Calculated properties

Formula; Space group; Case; Functional; Remark; Result
Re on Mo's site beside an adatom of H in free-standing monolayer 2H-MoS2; -; -; r2SCAN+rVV10; "a lower bound, as the guest's own compounds aren't counted; not checked against measurements"; "formation energy when neutral (Mo-rich, with Re from hcp Re and H from H2 gas) 2.74 eV; formation energy when neutral (S-rich, with Re from hcp Re and H from H2 gas) -0.04 eV"
transition state of the gas-phase ligand exchange Ru(dmpd)2 + AlH3 → RuH(dmpd) + AlH2(dmpd); -; "singlet path, step 1 of 2; dmpd: 2,4-dimethylpentadienyl"; ωB97X-D3(BJ); -; "Ru-C distance (bond that the reaction breaks) 2.18 Å; Ru-C Mayer bond order (bond that the reaction breaks) 1.90; Al-H distance (bond that the reaction breaks) 1.61 Å; Al-H Mayer bond order (bond that the reaction breaks) 0.82; Ru-H distance (bond that the reaction forms) 2.85 Å; Ru-H Mayer bond order (bond that the reaction forms) 0.11"
a-SiO2 terminated by OH at an areal density of 4.1 nm⁻²; -; band of the antisymmetric Si-O stretch of O bonded to two Si (one mode per cell) at the reacting site after the step O-H* + SiCl4 → O-SiCl3* + HCl, 1.5 nm² cell; r2SCAN+rVV10; "one small patch, and a learned potential made the glass; the product may have lower forms"; "mean length of the stretching bonds 1.606 Å; Cartesian force constant between the bond's two atoms (along the bond) 28.1 eV/Å²"
reaction HCN* → CH* + N* on Ir(111) precovered with 5.8 CH per nm²; -; 1.03 nm² cell; r2SCAN+rVV10//rev-vdW-DF2; not checked against measurements; reaction energy (each species adsorbed separately) -0.60 eV
first transition state in the aqueous cleavage of the Si-H bond of Si(SiH3)(CH3)(OH)-H (a cluster model of silicon with carbon) by water; -; "3 further explicit waters, in pure water, associative path; at this point: Si-O forms and H transfer"; B3LYP-D4/C-PCM; -; "Si-H distance (bond to the leaving group) 1.559 Å; magnitude of the imaginary frequency 544 cm-1; Si-O distance (forming bond) 1.785 Å; angle between the forming bond and the bond to the leaving group 85 degrees"
polar orthorhombic (Pca21) ZrO2 with Sc on 6.25% of the cation sites and compensating vacancies on 1.56% of the O sites; -; (001) film at -3% biaxial strain, one quasi-random Zr30Sc2O63 cell; r2SCAN+rVV10; -; "density 6.112 g/cm³; effective polar phonon frequency 326 cm-1"
gaseous AlMe3(py); -; name: trimethyl(pyridine)aluminium; ωB97X-D3(BJ); -; "Al-C distance (center to ligand) 1.979 Å; Al-N distance 2.062 Å; C-Al-C angle 116 degrees; smallest C-Al-N angle 100 degrees; largest C-Al-N angle 102 degrees"
B2 ruthenium aluminide; Pm-3m; Si(Ru) center; RPBE; not checked against measurements; isotropic principal value of the elastic dipole (positive if it expands the crystal) 1.6 eV
bond scission in SiFI3* yielding SiFI2* + I* on hexagonal MoSi2(10-11) terminated by Si atoms; -; -; harmonic transition-state theory on optB88-vdW//rev-vdW-DF2; "the same calculation in rev-vdW-DF2 missed its lab check on barriers; an adsorbate has partly split; the surface itself rearranges"; log10 of the backward rate constant in s⁻¹ (300 °C, per site at unit coverages) -4.4
amorphous indium-zinc oxide (1:5 In:Zn); -; "O atom (bonded to 2 In and 2 Zn; 3.27 Å from the defect) at an O vacancy holding one H (charge +1; as H on metal; the missing O was bonded to 3 In; nearest metals In at 2.1 Å, In at 2.2 Å, In at 2.9 Å, In at 3.5 Å and Zn at 3.6 Å)"; r2SCAN; "not checked against measurements; a learned potential made the glass; without the cell's charged background, about 0.2 eV higher per unit of positive charge; with the core hole its sign may differ"; "initial-state O 1s binding-energy shift (relative to its element's mean in the defect-free film) 0.18 eV; initial-state O 1s binding-energy shift (relative to the same atom without the defect) 0.07 eV"
w-Al0.75Sc0.25N with Mg at 18.8% of the metal sites and charge-balancing vacancies at 6.25% of the N sites; -; stress-free, one quasi-random Al27Sc12Mg9N45 cell; HSE06; -; longitudinal sound speed along c at open circuit 7.43 km/s
gaseous RuO2H; -; name: hydridodioxoruthenium; ωB97X-D3(BJ); -; zero-point energy 0.344 eV